Computed values

According to LDA, PbGeCSe (#160) (remark: doubtful: it includes the strain energy of another functional's geometry) has a ΔEf of 0.38 eV atom⁻¹.
According to PBE+D3(BJ), W₂Mo₂Se₅Te₃ (#156) has a ΔEf of -0.42 eV atom⁻¹.
At the LDA level, In3GaSe3S (P3m1) (remark: doubtful: it includes the strain energy of another functional's geometry) shows a ΔEf of -0.51 eV atom⁻¹.
According to LDA, CaCdIn₁₀ (#191) has a ΔEf of 0.04 eV atom⁻¹.
At the TPSS level, B₆N₅As (#155) (remark: doubtful: it includes the strain energy of another functional's geometry) shows a ΔEf of -0.63 eV atom⁻¹.
At the PET-OMat-S (machine-learned potential) level, NiZnSb (F-43m) shows a ΔEf of -0.23 eV atom⁻¹.
According to PW91, Al₅P₂As₂Sb (#119) (remark: doubtful: it includes the strain energy of another functional's geometry) has a ΔEf of -0.49 eV atom⁻¹.
According to PBE, LuPt₂Si₂ (#139) (remark: doubtful: it includes the strain energy of another functional's geometry) has a ΔEf of -0.92 eV atom⁻¹.
According to r2SCAN+rVV10, SnPtS₄ (#10) has a ΔEf of -0.56 eV atom⁻¹.
At the PBE level, Cr₄Sn₂CN (#164) (remark: doubtful: it includes the strain energy of another functional's geometry) shows a ΔEf of -0.04 eV atom⁻¹.
According to PBEsol, 21R-silicon carbide (#160) has a ΔEf of 0.44 eV atom⁻¹. Experiment gives SiC (phase not stated) a formation enthalpy of -65.3 kJ/mol (298 K).
At the PET-MAD-S 1.6 (machine-learned potential) level, AuGaSe₂ (#156) shows a ΔEf of -0.26 eV atom⁻¹.
At the PBEsol level, Ba₂ZrPbO₆ (#123) shows a ΔEf of -2.60 eV atom⁻¹.
At the PET-OMat-S (machine-learned potential) level, La₄MnFe₃Si₄ (#115) shows a ΔEf of -0.56 eV atom⁻¹.
According to MACE-MPA-0 (machine-learned potential), Ag₄BN₂Cl (#123) has a ΔEf of 0.11 eV atom⁻¹.
According to LDA, Ti₄C₃N (#221) has a ΔEf of -1.39 eV atom⁻¹.
At the PBE level, strontium hydride (SrH₂) (#225) shows a ΔEf of -0.52 eV atom⁻¹. Experiment gives SrH2 (distorted PbCl2 type, Pnma) a formation enthalpy of -42.3 kcal/mol.
According to TPSS, TiAg₃ (#221) has a ΔEf of 0.22 eV atom⁻¹.
At the PBEsol level, Ce₂InO₂ (#139) shows a ΔEf of -2.41 eV atom⁻¹.
According to PBE, PtGeAs (#216) has a ΔEf of -0.25 eV atom⁻¹.
At the PBE+U level, BaEu₄Cl₁₀ (#139) shows a ΔEf of -2.90 eV atom⁻¹.
At the PBEsol level, MnCdB4H16 (Cmm2) shows a ΔEf of 0.00 eV atom⁻¹.
At the PBEsol level, Ge2AlTaO6 (P4/mmm) shows a ΔEf of -2.06 eV atom⁻¹.
According to RPBE, barium aluminum niobate (Ba₂AlNbO₆) (#225) has a ΔEf of -2.87 eV atom⁻¹.